1. Ca$_8$Au$_2$Sn (C2/m, monoclinic): DFT-r2SCAN Drude plasma energy ħΩ_p 2.13 eV, root-mean-square Fermi velocity 3.25 ×10⁵ m/s, resistivity–mean free path product (ρλ) 38.3 ×10⁻¹⁶ Ω m², smallest principal plasma frequency 1.87 eV, plasma frequency along the direction where it is highest 2.33 eV, product of bulk resistivity and mean free path (ρ$_{0λ}$) along the optimal axis 33.1 ×10⁻¹⁶ Ω m²
2. Y$_2$HfFe$_9$ (R$\bar{3}$m, rhombohedral): DFT-r2SCAN Drude plasma energy ħΩ_p 2.90 eV, root-mean-square Fermi velocity 2.82 ×10⁵ m/s, resistivity–mean free path product (ρλ) 20.3 ×10⁻¹⁶ Ω m², smallest principal plasma frequency 2.40 eV, plasma frequency along the direction where it is highest 3.11 eV, product of bulk resistivity and mean free path (ρ$_{0λ}$) along the optimal axis 18.1 ×10⁻¹⁶ Ω m²
3. CrPd$_{12}$Pt$_3$ (P4/mmm, tetragonal): DFT-r2SCAN Drude plasma energy ħΩ_p 5.20 eV, root-mean-square Fermi velocity 3.32 ×10⁵ m/s, resistivity–mean free path product (ρλ) 7.65 ×10⁻¹⁶ Ω m², smallest principal plasma frequency 4.77 eV, plasma frequency along the direction where it is highest 5.41 eV, product of bulk resistivity and mean free path (ρ$_{0λ}$) along the optimal axis 7.14 ×10⁻¹⁶ Ω m²
4. Mn2Pd5In (Pbam): DFT-r2SCAN Drude plasma energy ħΩ_p 4.62 eV, root-mean-square Fermi velocity 7.45 ×10⁵ m/s, resistivity–mean free path product (ρλ) 18.6 ×10⁻¹⁶ Ω m², smallest principal plasma frequency 4.33 eV, plasma frequency along the direction where it is highest 4.83 eV, product of bulk resistivity and mean free path (ρ$_{0λ}$) along the optimal axis 17.9 ×10⁻¹⁶ Ω m²
5. La2P3 (R-3m): DFT-r2SCAN Drude plasma energy ħΩ_p 4.12 eV, root-mean-square Fermi velocity 7.93 ×10⁵ m/s, resistivity–mean free path product (ρλ) 23.9 ×10⁻¹⁶ Ω m², smallest principal plasma frequency 1.04 eV, plasma frequency along the direction where it is highest 4.99 eV, product of bulk resistivity and mean free path (ρ$_{0λ}$) along the optimal axis 16.3 ×10⁻¹⁶ Ω m²
6. LuFe$_6$Ge$_6$ (P6/mmm, hexagonal): DFT-r2SCAN Drude plasma energy ħΩ_p 2.40 eV, root-mean-square Fermi velocity 2.82 ×10⁵ m/s, resistivity–mean free path product (ρλ) 25.4 ×10⁻¹⁶ Ω m², smallest principal plasma frequency 2.27 eV, plasma frequency along the direction where it is highest 2.65 eV, product of bulk resistivity and mean free path (ρ$_{0λ}$) along the optimal axis 22.8 ×10⁻¹⁶ Ω m²
7. Sr$_2$RhZn (Amm2, orthorhombic): DFT-r2SCAN Drude plasma energy ħΩ_p 3.50 eV, root-mean-square Fermi velocity 5.38 ×10⁵ m/s, resistivity–mean free path product (ρλ) 22.8 ×10⁻¹⁶ Ω m², smallest principal plasma frequency 2.52 eV, plasma frequency along the direction where it is highest 4.44 eV, product of bulk resistivity and mean free path (ρ$_{0λ}$) along the optimal axis 14.9 ×10⁻¹⁶ Ω m²
8. LaMg$_2$Zn$_4$ (I4/mmm, tetragonal): DFT-r2SCAN Drude plasma energy ħΩ_p 4.15 eV, root-mean-square Fermi velocity 5.77 ×10⁵ m/s, resistivity–mean free path product (ρλ) 18.2 ×10⁻¹⁶ Ω m², smallest principal plasma frequency 3.90 eV, plasma frequency along the direction where it is highest 4.62 eV, product of bulk resistivity and mean free path (ρ$_{0λ}$) along the optimal axis 15.4 ×10⁻¹⁶ Ω m²
9. Ba$_3$ZnAl$_4$ (Pmmn, orthorhombic): DFT-r2SCAN Drude plasma energy ħΩ_p 2.05 eV, root-mean-square Fermi velocity 3.33 ×10⁵ m/s, resistivity–mean free path product (ρλ) 52.8 ×10⁻¹⁶ Ω m², smallest principal plasma frequency 1.03 eV, plasma frequency along the direction where it is highest 3.09 eV, product of bulk resistivity and mean free path (ρ$_{0λ}$) along the optimal axis 32.4 ×10⁻¹⁶ Ω m²
10. La$_6$Rh$_4$Pd (I$\bar{4}$2m, tetragonal): DFT-r2SCAN Drude plasma energy ħΩ_p 2.92 eV, root-mean-square Fermi velocity 3.73 ×10⁵ m/s, resistivity–mean free path product (ρλ) 23.2 ×10⁻¹⁶ Ω m², smallest principal plasma frequency 2.51 eV, plasma frequency along the direction where it is highest 3.10 eV, product of bulk resistivity and mean free path (ρ$_{0λ}$) along the optimal axis 21.0 ×10⁻¹⁶ Ω m²
11. La$_2$Tc$_2$Br (P6$_3$/mmc, hexagonal): r2SCAN+rVV10 Drude plasma energy ħΩ_p 2.03 eV, root-mean-square Fermi velocity 3.11 ×10⁵ m/s, resistivity–mean free path product (ρλ) 38.4 ×10⁻¹⁶ Ω m², smallest principal plasma frequency 0.58 eV, plasma frequency along the direction where it is highest 2.46 eV, product of bulk resistivity and mean free path (ρ$_{0λ}$) along the optimal axis 26.7 ×10⁻¹⁶ Ω m²
12. Ag4Al5 (C2/m): DFT-r2SCAN Drude plasma energy ħΩ_p 6.73 eV, root-mean-square Fermi velocity 9.29 ×10⁵ m/s, resistivity–mean free path product (ρλ) 10.7 ×10⁻¹⁶ Ω m², smallest principal plasma frequency 6.09 eV, plasma frequency along the direction where it is highest 7.29 eV, product of bulk resistivity and mean free path (ρ$_{0λ}$) along the optimal axis 9.32 ×10⁻¹⁶ Ω m²